First-principles data

Formula; Space group; Case; Functional; Remark; Result
wurtzite gallium(III) antimonide; P6_3mc; -; PET-OMat-S+D3(BJ) (machine-learned potential); -; lowest ω_opt(Γ) (< 0 if imaginary) 36.25 1/cm
HgZn2S3; P3m1; (0001)-plane biaxial strain: +0.5%; LDA; -; direction-averaged hole mass m_h (harmonic mean) 0.304 m₀
ordered Hg0.5Zn0.5S; P6_3mc; pressure: 4.5 GPa; r²SCAN; -; electron effective mass m* 0.12 m₀
Ta3Ti3C4; P3m1; -; MACE-MPA-0 (machine-learned potential); -; E_form -0.6 eV atom⁻¹
aluminum orthoniobate (AlNbO4); P-4m2; -; PBE; doubtful; direction-averaged hole mass m_h (harmonic mean) 1.070 m₀
MnNi2Al; Fm-3m; -; WC; -; "DOS near E_F (about ±0.2 eV) 0.675 states/eV per atom; average Fermi velocity 4.199 10⁵ m/s; spin polarization ratio near the Fermi energy -33.34 %; maximum spin magnetic moment on a single atom 3.188 μB"
AlInAu2Sb4; P222; -; PET-OMat-S (machine-learned potential); -; E_form 0.1 eV atom⁻¹
h-tungstia; P6/mmm; -; LDA; -; ΔE relative to Pbca 27.97 meV per atom